DFT results

- ZrTi2AlB (P4/mmm): r²SCAN density of states within about 0.2 eV of the Fermi level 0.574 states/eV per atom